DFT results

formula & symmetry & case & functional & result \\
\hline
beta′-MoO3 & P21/c & +1% biaxial strain in the (001) plane & DFT (PBEsol) & distance from Mo to its farthest first-shell neighbor 2.220 angstrom; strain component in the direction normal to (001) 0.004 % \\
bismuth molybdenum nitride (BiMoN$_3$) & Cmcm & under biaxial strain of -1% in the (001) plane & HSE06 hybrid DFT & distance from Mo to its farthest first-shell neighbor 1.939 angstrom; strain component in the direction normal to (001) 0.474 % \\
molybdenum tungsten nitride (MoW$_2$N$_6$) & C222 & at 1 gigapascals & r2SCAN meta-GGA & distance from Mo to its farthest first-shell neighbor 1.832 angstrom; relative volume variation -0.912 % \\
W$_4$Mo intermetallic & Fmmm & +0.8% uniaxial strain parallel to [010] & r2SCAN meta-GGA & distance from Mo to its farthest first-shell neighbor 2.755 angstrom; ⟨ε$_⊥$⟩ -0.226 % \\
hafnium molybdenum germanide (HfMoGe) & Pnma & under biaxial strain of -1% in the (010) plane & r2SCAN meta-GGA & distance from Mo to its farthest first-shell neighbor 2.739 angstrom; strain component in the direction normal to (010) 1.199 % \\
ScMo5 & C2/m & +1.5% biaxial strain in the (001) plane & r2SCAN meta-GGA & distance from Mo to its farthest first-shell neighbor 3.386 angstrom; strain component in the direction normal to (001) -1.090 % \\
molybdenum tungsten germanide (MoWGe$_4$) & Cmmm & at 6 gigapascals & r2SCAN meta-GGA & distance from Mo to its farthest first-shell neighbor 2.733 angstrom; relative volume variation -3.009 % \\
SnMoS4 & Cm & +4.5% biaxial strain in the (100) plane & rVV10 & distance from Mo to its farthest first-shell neighbor 2.549 angstrom; strain component in the direction normal to (100) -2.722 % \\
zirconium molybdenum oxide (ZrMo$_2$O$_8$) & C2/c & -2.4% uniaxial strain parallel to [010] & r2SCAN meta-GGA & distance from Mo to its farthest first-shell neighbor 2.063 angstrom; ⟨ε$_⊥$⟩ 0.646 % \\